compound  space group  system  functional  remark  result
H-saturated Si(100)-2×1 (two H per dimer, one on each Si)  -  gain peak (mostly the C-C stretch of CH3 bonded to C) in the infrared difference spectrum (after less before, reacting groups only, field normal to the surface, 20 cm-1 line width) of the step Si-H* + Ir(acac)3 → Si-Ir(acac)2* + Hacac, 1.2 nm² surface cell  r2SCAN+rVV10  the product may have lower forms  harmonic wavenumber 1291 cm-1
La/P co-substituted anatase TiO2 with 1 La and 1 P on the Ti sublattice per 16 f.u.  -  most stable arrangement identified, P1 cell fully relaxed at 0 GPa, ideal anatase axis convention with a ≤ b  LDA  the same calculation in r2SCAN+rVV10 missed its lab check; the cell is polar, so this may be a frozen ferroelectric's response  soft-mode frequency along a 281 cm-1; soft-mode frequency along b 252 cm-1; soft-mode frequency along c 303 cm-1; soft-mode share of the ionic permittivity along a 0.14; soft-mode share of the ionic permittivity along b 0.11; soft-mode share of the ionic permittivity along c 0.08
4H-SiC  P63mc  vanadium (V, which isn't a vacancy) on Si's site next to interstitial C, 4H polytype, charge 0, spin 1/2, on the quasi-cubic site of Si, about Cs symmetry, nucleus: V with 5 C at 1.87 to 2.04 Å, part of the defect and with the most spin  r2SCAN on HSE06 geometries  transition-metal guests' couplings missed their lab check; the orbital term is left out, and may be large  isotropic ⁵¹V hyperfine coupling a -27.6 MHz; axial ⁵¹V hyperfine coupling b (A∥ = a + 2b) -45.7 MHz
HF on Ru/Si-terminated RuSi(110) (CsCl type) with 14.4 F/nm² precoverage  -  supercell area of 0.97 nm²  RPBE//rev-vdW-DF2  the same calculation in rev-vdW-DF2 missed its lab check on clean surfaces; the surface itself rearranges; the layer rearranges into a lower form than its reference; an adsorbed state may be short-lived; the layer has a lower arrangement that the search missed; the search may have missed a lower arrangement of the layer; may include a further rebuilding of the surface; the layer is metastable; it binds differently on the clean surface  change in adsorption energy from the clean surface (positive if weaker) 0.33 eV
layered hexagonal GaN co-doped with 16.7 cat% Ca and 16.7 cat% Zr, held flat  -  0% biaxial strain relative to the wurtzite phase's (0001) plane, one Ga32Ca8Zr8N48 SQS cell  PBEsol  not checked against measurements  energy relative to the wurtzite film 302.4 meV per formula unit
Si–N bond cleavage by aqueous OH⁻ in the silicon nitride cluster model Si(OH)3-NHSiH3  -  6 additional explicit water molecules, 1 M etchant, associative mechanism  PBE0-D3(BJ)/SMD//B3LYP-D4  this method missed its lab check; ωB97M-V's Si-N barriers are far below those from measured etch rates  Gibbs energy barrier at 25 °C (largest rise from the reactants or any minimum reached first) 65.3 kJ/mol; log10 of the Eyring rate per bond in s⁻¹ (25 °C, 1 mol/L of etchant) 1.4
ZnO  -  S incorporated on the O sublattice paired with a Zn monovacancy, charge +1, spin 1/2, about C1 symmetry, nucleus: Zn with 3 O at 1.92 to 1.93 Å and 1 S at 2.69 Å, 2.69 Å from the atom with the most spin  HSE06  the isotropic part lacks core polarization  principal ⁶⁷Zn hyperfine value (smallest in size) 2.09 MHz; principal ⁶⁷Zn hyperfine value (middle in size) 3.31 MHz; principal ⁶⁷Zn hyperfine value (largest in size) 14.9 MHz
α-cristobalite SiO2(101) surface with 4.9 single silanol groups per nm²  -  C atom (in C10H10LaO3; bonded to H, O and 2 C; one of 2 alike) of the adsorbed product of the step O-La(C5H5)2* + O3 → O-La(C5H5)(C5H5O3)* (earlier: LaCp3 binds at O-H and loses Cp as CpH), surface concentration Γ = 0.61 nm⁻²  PBEsol ΔSCF on r2SCAN+rVV10 geometries  its lab check passed, but had no case like this; the product may have lower forms; less sure, as electrons probably drifted into a level that the hole pulls down  core-level C 1s binding energy (from the vacuum level of the adsorbate-free surface, calibrated to one measured line) 291.33 eV